Calculated properties

According to r2SCAN+rVV10, the strontium palladium antimonide Sr$_2$Pd$_3$Sb$_3$ [No. 71] has a net moment of 0.00 μB/atom.
At the r2SCAN meta-GGA level, Ni$_{13}$Zn$_3$ intermetallic [No. 38] shows a net moment of 0.45 μB/atom.
At the r2SCAN meta-GGA level, La$_2$Pd$_4$Cu$_3$ intermetallic [No. 64] shows a net moment of 0.00 μB/atom.
At the HSE06+D3 level, Cu2CdSnSeS3 [Cm] shows a net moment of 0.00 μB/atom.
At the r2SCAN+U level, the magnesium nickel iron oxide Mg$_{24}$Ni$_7$FeO$_{32}$ [No. 221] shows a net moment of 0.03 μB/atom.
According to DFT (PBEsol), V2Al5Ge5 [Cmcm] has a net moment of 0.00 μB/atom.
At the r2SCANh level, the iron vanadium molybdenum oxide FeVMoO$_7$ [No. 2] shows a net moment of 0.00 μB/atom.
At the r2SCAN meta-GGA level, YMn₆Sn₆ [#191] (remark: the magnetic order is undecided) shows a net moment of 1.62 μB/atom.
According to r2SCAN+U, huntite-type B$_4$Fe$_3$NdO$_{12}$ (remark: 4f moments left out) has a net moment of 0.00 μB/atom.
At the r2SCAN+D4 level, 1T-TaSe2 [P-3m1] shows a net moment of 0.00 μB/atom.
According to r2SCAN meta-GGA, the ytterbium palladium boride YbPd$_3$B [No. 221] has a net moment of 0.00 μB/atom.
According to r2SCAN meta-GGA, the magnesium zinc selenide MgZn$_7$Se$_8$ [No. 216] has a net moment of 0.00 μB/atom.
According to r2SCAN meta-GGA, MgCd3S4 [Pmn21] has a net moment of 0.00 μB/atom.
According to r2SCAN meta-GGA, Sr2ZnP2 [Ibam] has a net moment of 0.00 μB/atom.
According to r2SCAN meta-GGA, the aluminum chromium tin oxide Al$_{16}$CrSn$_7$O$_{32}$ [No. 8] (remark: the magnetic order is undecided) has a net moment of 0.07 μB/atom.
At the r2SCAN+rVV10 level, S$_6$SbTi$_2$ [No. 12] shows a net moment of 0.00 μB/atom.
According to HSE06 hybrid DFT, Zn2GaAsN4 [I-4] has a net moment of 0.00 μB/atom.
At the r2SCAN meta-GGA level, the zirconium molybdenum nitride Zr$_5$MoN$_6$ [No. 12] shows a net moment of 0.00 μB/atom.
At the HSE06 hybrid DFT level, the silver vanadium oxide AgV$_3$O$_8$ [No. 11] shows a net moment of 0.00 μB/atom.
At the HSE06 hybrid DFT level, beta-Cd$_3$O$_6$Te shows a net moment of 0.00 μB/atom.
At the r2SCAN+rVV10 level, BiInS [Pnma] shows a net moment of 0.00 μB/atom.
At the r2SCAN+rVV10 level, B$_2$BaO$_7$Sb$_2$ [No. 155] shows a net moment of 0.00 μB/atom.
According to r2SCAN meta-GGA, AcZn intermetallic [No. 221] has a net moment of 0.00 μB/atom.
According to r2SCAN meta-GGA, Zr2PdAl2 [P4/mbm] has a net moment of 0.00 μB/atom.
According to HSE06 hybrid DFT, stillwellite-type BBaO$_5$P has a net moment of 0.00 μB/atom.
According to r2SCAN meta-GGA, the barium gadolinium manganese oxide BaGd$_2$Mn$_2$O$_7$ [No. 136] (remark: the magnetic order is undecided) has a net moment of 0.00 μB/atom.
According to r2SCAN meta-GGA, CeCo₃Cu₂ [P6/mmm] has a net moment of 0.54 μB/atom.
According to r2SCAN+U, Co$_5$O$_{42}$Si$_{12}$SnSr$_{12}$ [No. 1] (remark: the magnetic order is undecided) has a net moment of 0.04 μB/atom.
According to HSE06+D3, Al$_2$MgS$_2$Te$_2$ [No. 166] has a net moment of 0.00 μB/atom.
According to r2SCAN meta-GGA, Mg$_3$Rh$_3$Sn intermetallic [No. 166] has a net moment of 0.00 μB/atom.
According to r2SCAN meta-GGA, Ba$_{24}$Bi$_{15}$NO$_{64}$ [No. 160] has a net moment of 0.00 μB/atom.
According to r2SCAN+U, monoclinic CaO$_6$Sr$_2$W has a net moment of 0.00 μB/atom.